{"compound": "Cr5BS8", "space_group": "F-43m", "method": "r2SCAN meta-GGA", "net magnetic moment μ [μB per atom]": 0.00}
{"compound": "tetragonal KBiTe₂", "space_group": "I4/mcm", "method": "r2SCAN+rVV10", "net magnetic moment μ [μB per atom]": 0.00}
{"compound": "SrAlGe", "space_group": "P63/mmc", "method": "r2SCAN meta-GGA", "net magnetic moment μ [μB per atom]": 0.00}
{"compound": "rhombohedral K₃SbSe₃", "space_group": "R3c", "method": "r2SCAN meta-GGA", "net magnetic moment μ [μB per atom]": 0.00}